DFT results

Calculations on the dissociation of adsorbed IrCl3 into adsorbed IrCl2 and Cl on Si-precovered Ir(111) (7.8 Si atoms per nm²) (in-plane cell area 1.03 nm²) with rev-vdW-DF2 (remark: this method missed its lab check on clean surfaces' barriers; the surface itself rearranges; a pose with a barely broken bond is lower; an adsorbed state may be short-lived; it may split as it lands) yield an E_a from the adsorbed reactant of 0.15 eV.